Calculated properties

formula	case	method	remark	result
2H-tungsten diselenide	(N_Se + Hᵢ) complex, 2H polytype, at the measured lattice, charge 0, C3v symmetry, local vibrational mode: the 3rd highest of 5	GGA-PBEsol	-	harmonic wavenumber 579 cm-1
amorphous SiO2 with 4.1 OH per nm²	reaction Mo(cht)(CO)3 → Mo(cht)(CO)2* + CO (Mo(cht)(CO)3 = tricarbonyl(cycloheptatriene)molybdenum), 1.45 nm² cell	r2SCAN+rVV10	not checked against measurements; one patch of a glass that a learned potential made; the slab has a lower form	reaction energy (from the separated reactants to the adsorbed products) 0.58 eV; reaction energy (from the separated reactants to the separated products) 0.73 eV; desorption energy of the gaseous product 0.14 eV
wurtzite AlN with Ca on 4.17% of the cation sites and Ti on 4.17% of the cation sites	stress-free, one quasi-random Al44Ca2Ti2N48 cell, single domain	HSE06 hybrid DFT	not checked against measurements	elastic constant C11 372 GPa; elastic constant C12 141 GPa; elastic constant C13 116 GPa; elastic constant C33 333 GPa; elastic constant C44 113 GPa
hydroxylated m-ZrO₂(-111) at a bridging OH coverage of 4.5 nm⁻²	surface O atom (bonded to 2 H and Zr; donating an H bond to S; 0.5 Å above the adsorbate-free surface's top heavy atom) beside reacted MeSH (split into CH3S (on Zr) and H (on O)), surface concentration Γ = 0.75 nm⁻²	r2SCAN on r2SCAN+rVV10 geometries	other products may be lower	Bader charge of O (ground state) -1.31 e; Bader charge of O (with the core hole, counting its charge) -0.84 e
reaction Ru(C6H6)(chd)* → Ru(C6H6)* + chd* on Ru(0001) precovered with 7.5 NH per nm²	1.59 nm² cell, chd: 1,3-cyclohexadiene	harmonic transition-state theory on RPBE//rev-vdW-DF2	DFT didn't follow the whole path; may be too fast, as any rise to the separated fragments isn't counted	log10 of the reaction probability per collision from the gas (300 °C, if the layer doesn't block it) -31.7
MoCl₃ adspecies on the Si termination of Mo₅Si₃(110)	-	rev-vdW-DF2	-	shortest bond from adsorbate Mo to surface Si 2.43 Å; shortest bond from adsorbate Mo to surface Mo 2.94 Å; shortest bond from adsorbate Cl to surface Mo 2.47 Å; longest Mo-Cl bond length within the adsorbate 2.85 Å
CoCp2 adsorbed on hydroxylated monoclinic HfO2(-111), with 2.3 terminal OH and 2.3 bridging OH per nm²	undissociated, 0.76 molecules/nm²	HSE06-D3//r2SCAN+rVV10	not checked against measurements	adsorption energy (negative if bound) -1.02 eV
a-InGaZnO (In:Ga:Zn = 1:1:4)	12 non-hydroxyl O atoms (those within 4 Å of the defect) at interstitial H (charge -1; as a hydroxyl; nearest metals Zn at 2.5 Å, In at 2.5 Å, Zn at 2.6 Å, Zn at 2.6 Å and In at 2.7 Å)	r2SCAN meta-GGA	not checked against measurements; a learned potential made the glass; it may ionize in a larger cell; metals trap two of the electrons, and in HSE06 such forms are almost never as stable as charge +1; includes a lasting rearrangement of the glass; without the cell's charged background, about 0.2 eV higher per unit of positive charge	mean initial-state O 1s binding-energy shift (relative to the same atoms without the defect) 0.12 eV